Computed values

Formula	Symmetry	System	Method	Remark	Maximum S²σ/τ at 300 K [×10¹⁰ W/(m K² s)]	Maximum S²σ/τ at 600 K [×10¹⁰ W/(m K² s)]	Maximum S²σ/τ at 900 K [×10¹⁰ W/(m K² s)]
AgHg2GaS4	I-42m	holes	r2SCAN + spin-orbit coupling	The undoped crystal's own electrons and holes change the coefficient by 10 μV/K or more up to 10¹⁸ per cm³ at 600 K and up to 10¹⁹ at 900 K, and the second set's often at heavier doping and lower temperature too. Those values, of which some even have their sign reversed, hang on the gap, and on giving electrons and holes the same relaxation time. r2SCAN usually makes a gap too narrow. HSE06 gives these bands a gap of 1.20 eV	15	39	54
La3Ga3Al2SnO14	P321	electrons	HSE06 + spin-orbit coupling	-	2.6	7.4	13
CaAgVO4	No. 62	p-type transport	r2SCAN + spin-orbit coupling	-	22	39	45
strontium sulfoapatite (Sr10(PO4)6S)	-	p-type transport	r2SCAN + spin-orbit coupling	The holes are so heavy that they may hop rather than move in bands, which the calculation assumes	2.3	1.5	1.1